Calculated properties

| compound | symmetry | method | remark | formation energy referenced to the C2/m phases of BaAgI₃ and BaAgBr₃ [meV per atom] |
|---|---|---|---|---|
| Ag₂Ba₂Br₅I | Cm, No. 8 | HSE06 hybrid DFT | doubtful: it includes the strain energy of another functional's geometry | 6.650 |